Crystal & Case & Method & Remark & Result \\
\hline
O vacancy with added N near the amorphous SiO2/amorphous InGaZnO4 interface (model 2) & 1.2 Å into the amorphous InGaZnO4 from interface 1 & TASK & one site in one model; a metastable level in HSE06; the glass itself may hold the carrier; the same calculation in HSE06 missed its lab check & defect level (+2/+1) above E_V of a-InGaZnO4 0.15 eV \\
substitutional C on an O site with added F near the amorphous Al2O3/amorphous InGaZnO4 interface & 1.2 Å into the amorphous InGaZnO4 from interface 1 & HSE06 & one site in one model; one charge is only metastable; a nearby site is lower; a lower state of another sort isn't counted; includes a wider rearrangement of the stack; this method missed its lab check & defect level (+3/+2) above E_V of a-InGaZnO4 4.15 eV \\